Simulation summary

When neutral antisite Li on the Mg sublattice (site 7 of 7) in LiMg<sub>14</sub>Sn (No. 38) (32-atom supercell, referenced to the pure elements) is calculated with PBEsol, the defect formation enthalpy ΔH<sub>f</sub> is -0.21 eV. When neutral interstitial C in r-TiAl<sub>2</sub> (24-atom host supercell, Al-rich regime) is calculated with PBE, the defect formation enthalpy ΔH<sub>f</sub> is 0.19 eV. We ran PBEsol on a neutral vacant Ir site in rutile IrO<sub>2</sub> (24-atom host supercell, O-rich regime) and found that its defect formation enthalpy ΔH<sub>f</sub> is 0.45 eV. We ran PBEsol on a neutral La vacancy (site 3 of 3) in La5YO9 (R3) (30-atom cell, from the pure elements) and found that its defect formation enthalpy ΔH<sub>f</sub> is 12.89 eV. When a neutral vacant Ga site (site 1 of 3) in Ga<sub>3</sub>Al<sub>3</sub>N<sub>5</sub>P (No. 156) (36-atom supercell, referenced to the pure elements) is calculated with LDA, the defect formation enthalpy ΔH<sub>f</sub> is 4.30 eV. When a neutral vacant Ga site (site 4 of 4) in In<sub>2</sub>Ga<sub>4</sub>PSb<sub>5</sub> (No. 6) (24-atom supercell, referenced to the pure elements) is calculated with PBE, the defect formation enthalpy ΔH<sub>f</sub> is 2.26 eV. We ran PBEsol on a neutral Ta-on-Co antisite (site 1 of 2) in TaCo2 (R-3m) (under +1% of biaxial strain in the (111) plane, 24-atom cell, Co-rich) and found that its defect formation enthalpy ΔH<sub>f</sub> is 1.45 eV. When a neutral vacant Zr site in ZrSiO (No. 129) (24-atom supercell, referenced to the pure elements) is calculated with optB88-vdW (remark: doubtful: it includes the strain energy of another functional's geometry), the defect formation enthalpy ΔH<sub>f</sub> is 3.09 eV.